Computed values

crystal  space group  functional  remark  energy of mixing from CuGaC4N4 and CuGaC4P4 in the P-43m structure [meV/atom]
CuGaC₄PN₃  R3m, rhombohedral  PBEsol  doubtful: the cell and its end members may not have kept one structure  -29.44